Calculated properties

the W(C6H6)* → W* + C6H6* step on silicon-terminated tetragonal WSi2(112) was studied in harmonic transition-state theory on optB88-vdW//rev-vdW-DF2 (remark: the same calculation in rev-vdW-DF2 missed its lab check on barriers; only an estimate, as no saddle converged), where its lg(k_fwd/s⁻¹) at 200 °C equals -7.6, its lg(k_fwd/s⁻¹) at 300 °C equals -3.8, its lg(k_fwd/s⁻¹) at 400 °C equals -1.1 and its base-10 logarithm of the per-site reverse rate constant in s⁻¹ at 300 °C and unit coverages equals 10.4.